Within DFT (r2SCAN), a Sc atom occupying a Pu lattice site (ScPu) in Al₂Pd₅Pu (space group #12) (sublattice concentration 1/4) (remark: doubtful: it includes the strain energy of another functional's geometry) is found to have a substitution energy E_sub of -0.53 eV.

A (110) slab of Fr₂Te₃ (space group #36) (20.8 Å thick film) was studied in HSE12, where its calculated lowest direct bandgap equals 1.702 eV.

Within PBEsol+DMFT, Al₈FeLa₄Ni₄Ru₃ (space group #121) is found to have a max. long-lived d moment (PM state) of 1.045 μ_B, a largest instantaneous d-shell magnetic moment of 1.962 μ_B and an effective mass enhancement of 1.339.

A (010) slab of Au₄Ba₃Cu₂ (space group #12) (6.9 Å thick film) was studied in hybrid DFT (HSE06) (remark: doubtful: it includes the strain energy of another functional's geometry), where its γ_surf equals 0.63 J m-2.

Within hybrid DFT (HSE06), BeCd₃S₂Te₂ (space group #160) is found to have a calculated largest energy gap near the Fermi level of 0.999 eV and a calculated HOMO-LUMO energy gap ΔE_HL of 0.999 eV.

Within SevenNet-0 (machine-learned potential), F₆NiSn₂ (space group #147) (remark: doubtful: it relaxed to a cell whose proportions differ from the given one's by over 8%) is found to have a bulk modulus K of 32 GPa.

Within DFT-LDA, an Ir atom occupying a Cu lattice site (IrCu) in chalcopyrite copper aluminum diselenide (sublattice concentration 1/10) is found to have a total spin moment m_s of the cell of 1.998 μ_B and a maximum spin magnetic moment on a single atom of 0.973 μ_B.

A (001) slab of Ge₆MoV₂ (space group #21) (6.6 Å thick film) was studied in DFT (r2SCAN), where its N(E) within ~0.2 eV of E_F equals 0.786 states/eV per atom, its spin polarization around the Fermi energy equals 23.82 % and its maximum spin magnetic moment on a single atom equals 1.823 μ_B.

Within hybrid DFT (HSE06), InAl3P3As (space group Cm) is found to have a calculated largest energy gap near the Fermi level of 2.170 eV and a calculated HOMO-LUMO energy gap ΔE_HL of 2.170 eV.

GaNbPd (space group #107) was studied in DFT (r2SCAN), where its formation enthalpy equals -0.48 eV/atom.

K2NaLiTe2 (space group P-4m2) was studied in hybrid DFT (HSE06), where its average volume per atom equals 32.8 Å³ per atom.

Within vdW-DF-C09, the (100) surface of MoNi5 (space group Cmmm) (5.3 Å film) is found to have a calculated band-gap energy of 0.00 eV.

RuZr₄ (space group #2) was studied in DFT (r2SCAN), where its Debye temperature from elastic constants equals 309.6 K.

Within hybrid DFT (HSE06), a Te atom occupying a Se lattice site (TeSe) (site 1 of 2) in a sheet of ordered GeS₀.₂₅Se₀.₇₅ (with 16.7% tellurium) is found to have an electron affinity (EA) of 3.11 eV.

Within hybrid DFT (HSE06), a neutral O interstitial defect (Oᵢ) in Al₂Ga₃N₆Sc (space group #115) (48-atom simulation cell) is found to have a calculated largest energy gap near the Fermi level of 3.741 eV and a calculated HOMO-LUMO energy gap ΔE_HL of 3.741 eV.

A Bi atom occupying a Ti lattice site (BiTi) in a sheet of HfTe₆Ti₂ (sublattice concentration 1/8) was studied in DFT (PBEsol) (remark: doubtful: it includes the strain energy of another functional's geometry), where its substitution energy E_sub equals 2.09 eV.